- 4H-SiC in P63mc, Al on Si's site next to B on Si's site, 4H polytype, charge -1, spin 1/2, on the hexagonal site of Si and the quasi-cubic site of Si, about Cs symmetry, nucleus: Si with 4 C at 1.85 to 1.90 Å, 1.86 Å from the atom with the most spin, mean of 2 alike: r²SCAN on HSE06 geometries (remark: the isotropic part lacks core polarization) isotropic part of the ²⁹Si hyperfine tensor 27.6 MHz, b(²⁹Si) (A∥ = a + 2b) 0.55 MHz
- diamond cubic Si, Ga on a lattice site complexed with Se on a lattice site, charge 0, spin 1/2, about C3v symmetry, nucleus: Si with 4 Si at 2.36 Å, 4.49 Å from the atom with the most spin, mean of 3 alike: DD-PBE0 on HSE06 geometries (remark: probably depends on the cell's size; the isotropic part lacks core polarization) isotropic part of the ²⁹Si hyperfine tensor -10.8 MHz, b(²⁹Si) (A∥ = a + 2b) 0.06 MHz